DFT results

Calculations on Li8HfO6 (R-3) with GGA-PBEsol yield a cell volume per atom of 9 Å^3/atom.
Calculations on LaYAl2O6 (R32) (+1% uniaxial strain along [0001], other dimensions held) with GGA-PBE yield an E_strained − E_unstrained of 1.124 meV per atom and a longitudinal stress in uniaxial tension (+) or compression (−) of 3.454 GPa.
Calculations on a sheet of HfNbSe4 with LDA (VWN) yield a calculated bandgap of 0.0 eV.
With PET-OMat-S (machine-learned potential), we obtain for MgCu2HfO4 (P-6m2) a C44 of 25.74 GPa.
With PBE0@PBE, we obtain for Li8S3O (Pm-3m) (+1.5% (001) biaxial strain) a calculated bandgap of 4.7 eV.
Calculations on CeLiBi (F-43m) with PET-OMat-S (machine-learned potential) yield a longitudinal wave velocity of the polycrystalline aggregate of 3.234 km/s, a transverse elastic wave velocity in the polycrystal of 1.734 km/s and a Debye temperature ΘD from the average sound velocity of 191.9 K.
Calculations on Ta3FeB8 (P6/mmm) with GGA-PBE yield a net magnetization of 0.0 μB per atom.
Calculations on anatase-type tin dioxide with GGA-PBE (remark: without LO-TO splitting) yield a highest optical phonon frequency at Γ of 704 1/cm. In experiments on SnO2 (rutile, P42/mnm), the highest zone-centre phonon is 782 cm⁻¹ (single crystal, B2g).
With SevenNet-0 (machine-learned potential), we obtain for Sc5AlN6 (C2/m) (+2% (001) biaxial strain) a cell volume per atom of 11 Å^3/atom.
Calculations on wurtzite magnesium oxide (P63mc) with GGA-PBEsol yield a hole effective mass mh* harmonically averaged over directions of 0.971 m_0.
With GGA-PBEsol, we obtain for ordered Mg0.5Zn0.5O (R-3m) (uniaxial strain ε = -1% along [0001]) a minimum optical phonon frequency ω_min at the Γ point (imaginary modes negative) of 110.6 1/cm, an orientationally averaged electronic relative permittivity εr,∞ of 4.097 and an orientationally averaged refractive index in the long-wavelength limit of 2.024.
With revPBE, we obtain for YSc4GaN6 (C2) a calculated bandgap of 0.5 eV.
With GGA-PBE, we obtain for ZB indium phosphide (+0.5% (001) biaxial strain) a calculated lowest direct band-gap energy E_dir of 0.385 eV. Measurements on unstrained InP (sphalerite, F-43m) find a band gap of 1.35 eV (at Γ).
Calculations on PbZrSe3 (P4mm) with SCAN (remark: doubtful) yield an electron effective mass m* of 0.53 m_0.
Calculations on ordered Cd0.5Zn0.5S (Cm) (shear strain of +1.8% between the [100] and [010] directions) with GGA-PBE yield a hole effective mass mh* harmonically averaged over directions of 0.415 m_0.
With GGA-PBE, we obtain for GeSi13 (R3m) (+2% (0001) biaxial strain) a lattice parameter along the a axis of 3.959 angstrom, a cell parameter along the c axis of 65.97 angstrom, a density of 2.436 g/cm³, an average distance from each atom to its closest neighbor of 2.376 angstrom, a shortest Si–neighbor distance in the first coordination shell of 2.364 angstrom and a distance from silicon to the furthest atom in its first coordination sphere of 2.428 angstrom.